Calculated properties

## Al(CH3)Cl2* → Al(CH3)Cl* + Cl* on Mo(111)
harmonic transition-state theory on optB88-vdW//rev-vdW-DF2 results
remark: the same calculation in rev-vdW-DF2 missed its lab check on barriers
log10 of the forward rate coefficient in s⁻¹ at 200 °C: 9.3
log10 of the forward rate coefficient in s⁻¹ at 300 °C: 9.9
log10 of the forward rate coefficient in s⁻¹ at 400 °C: 10.2
300 °C reverse rate constant per site at unit coverages, log10(k/s⁻¹): 8.3
log10 γ at 300 °C, γ = reaction probability per gas-surface collision: 0.0

## Ru(CH2CHCHCH2)* → Ru(CH2CHCHCH)* + H* on Ru(10-11)
harmonic transition-state theory on rev-vdW-DF2 results
remark: this method missed its lab check on barriers
log10 of the forward rate coefficient in s⁻¹ at 200 °C: 11.0
log10 of the forward rate coefficient in s⁻¹ at 300 °C: 11.3
log10 of the forward rate coefficient in s⁻¹ at 400 °C: 11.5
300 °C reverse rate constant per site at unit coverages, log10(k/s⁻¹): 7.3